Hg0.5Zn0.5S0.125Se0.875/Hg0.125Zn0.8125Cd0.0625S on MgS(110) by HSE06 + spin-orbit coupling → conduction band offset (Hg0.125Zn0.8125Cd0.0625S relative to Hg0.5Zn0.5S0.125Se0.875) 0.604 eV, valence band offset (Hg0.5Zn0.5S0.125Se0.875 relative to Hg0.125Zn0.8125Cd0.0625S) 0.811 eV, calculated band gap Eg of Hg0.5Zn0.5S0.125Se0.875 0.893 eV, calculated band gap Eg of Hg0.125Zn0.8125Cd0.0625S 2.308 eV
Mo0.25W0.75Te2/WSSe vdW heterojunction by HSE06 with r2SCAN's spin-orbit shift → calculated band gap Eg of WSSe 1.904 eV, calculated band gap Eg of Mo0.25W0.75Te2 1.223 eV
R-3m CuCrO2(01-12) on F-43m GaAs(110) by r2SCAN+rVV10 → interfacial work of separation 0.63 J m-2, minimum distance across the interface d_min 2.05 Å, interface dipole Δ -0.29 eV
R3m NiS(02-21) on F-43m CdTe(110) by r2SCAN+rVV10 with HSE06 band edges (remark: this method failed a lab check: a barrier's change between two metals on one substrate) → Schottky barrier to the conduction band 0.60 eV, Schottky barrier to the valence band 0.69 eV
AgGaS2(101) (I-42d)/CuInS2(101) (I-42d) interface by HSE06 (remark: not checked against measurements) → valence band offset (AgGaS2 relative to CuInS2) -0.62 eV, conduction band offset (AgGaS2 relative to CuInS2) 0.47 eV
RhTe(10-10) (P63/mmc) on SrGd2O4(001) (Pnma) by r2SCAN+rVV10 (remark: this method failed a lab check: work of separation) → interfacial work of separation 0.54 J m-2
crystalline IrNb/a-ZrO2 gate stack, with 7 O/nm² at the interface by r2SCAN with HSE06 band edges (remark: a learned potential made the glass; doubtful) → Schottky barrier to the valence band 3.343 eV
TaB(010) (Cmcm) on CuMnAs(100) (P4/nmm) by r2SCAN+rVV10 → interfacial work of separation 3.89 J m-2, minimum distance across the interface d_min 2.35 Å, CPD 0.17 eV